Computed values

r2SCAN + transition-state theory with r2SCAN vibrations run on rhombohedral CaSi2 (calcium disilicide) (space group R-3m), no deviation from stoichiometry (remark: this method missed its lab check on diffusion in compounds; a lower path may exist) finished: Arrhenius activation energy at 300 °C of the net-transport (not tracer) diffusivity of Si (along c) = 5.21 eV, log10 of the net-transport (not tracer) diffusivity of Si in cm²/s at 100 °C (along c) = -67.8, log10 of the net-transport (not tracer) diffusivity of Si in cm²/s at 300 °C (along c) = -43.2, log10 of the net-transport (not tracer) diffusivity of Si in cm²/s at 400 °C (along c) = -36.4, prefactor of the net-transport (not tracer) diffusivity of Si (along c) = 400 cm²/s, activation volume of the net-transport (not tracer) diffusivity of Si (along c) = 2.61 atomic volumes
transition-state theory on r2SCAN+rVV10 run on clean W(110), reaction MoCl5 → MoCl4* + Cl* at a full inhibitor layer of methanesulfonic acid (bound by MeSO3H → CH3SO3* + ½ H2; 6.1 per nm²), less one molecule per cell,, 1.48 nm² periodic slab, gas held at 10 Pa (remark: not checked against measurements; from a constrained structure, not a true saddle; the inhibitors move aside, over an unknown barrier; with estimated vibrations) finished: Arrhenius activation energy of the reaction from the adsorbed state (400 °C) = 2.20 eV, log10 of the prefactor of the reaction from the adsorbed state in s⁻¹ (400 °C) = 13.2, log10 of the rate constant of the reaction from the adsorbed state in s⁻¹ (400 °C) = -3.3, log10 of the reverse rate constant in s⁻¹ (400 °C) = -1.8, log10 of the forward rate per site in s⁻¹, ignoring the reverse reaction (400 °C) = -3.3
HSE06 on r2SCAN geometries run on amorphous indium gallium zinc oxide with an atomic ratio of In:Ga:Zn = 10:1:1, O atom (bonded to 3 In and 1 Zn; 3.92 Å from the defect) at an O vacancy holding one H (charge +1; as H on metal; the missing O was bonded to 4 In; nearest metals In at 2.2 Å, In at 2.2 Å, In at 2.5 Å, In at 3.1 Å and Zn at 3.4 Å) (remark: such values missed their lab check; a learned potential made the glass) finished: quadrupole coupling C_Q of ¹⁷O = -2.63 MHz
r2SCAN+rVV10 run on polar orthorhombic (Pca21) ZrO2 with Sc on 6.25% of the cation sites and compensating vacancies on 1.56% of the O sites, (001) film at 0% biaxial strain, one quasi-random Zr30Sc2O63 cell, uniform polarization reversal with oxygen crossing the cation planes, through Pbcm finished: mean travel of the anions relative to the cations = 0.710 Å, effective charge of an anion over its travel = -2.01 e
HSE06-D3(BJ)//r2SCAN+rVV10 run on otherwise hydrogen-covered GaN(0001) surface, reaction Al(CH3)3(g) + NH2* → NH(Al(CH3)2)* + CH4(g) (exchange with a surface group; the two bonds swap partners) at a surface Ga atom, θ(H) = 3/4, H adsorbed on a neighbouring Ga atom, in-plane cell area 1.05 nm² (remark: not checked against measurements; other bonds change too; the surface rearranged as it relaxed) finished: reaction energy (from the separated reactants to the separated products) = -1.98 eV, reaction energy (from the separated reactants to the adsorbed products, before desorption) = -2.12 eV, desorption energy of the gaseous product = 0.14 eV
HSE06//r2SCAN+rVV10 run on bare buckled-dimer Si(100), p(2×2) cell, following chlorine adsorption to 3.4 × 10¹⁴ cm⁻², removal of one surface atom as SiCl(g), 1.18 nm² surface cell (remark: not checked against measurements; an upper bound) finished: removal energy (at the easiest site found, with any ligands taken from the surface) = 5.85 eV
RPBE//r2SCAN+rVV10 run on (100)-oriented δ-ZnCl2 surface, reaction Zn(N2H4)* + 2 Cl* → Zn vacancy + ZnCl2(N2H4)(g) at a top Zn atom (originally bonded to 4 Cl), 1.82 nm² surface cell (remark: not checked against measurements) finished: desorption energy of the etch product = 0.79 eV
B2GP-PLYP-D3(BJ)//ωB97X-D3(BJ) run on gaseous Ti(NH2), name: amidotitanium (remark: the doublet is spin-contaminated, so the true gap may differ much) finished: electronic energy of the doublet relative to the quartet = 0.38 eV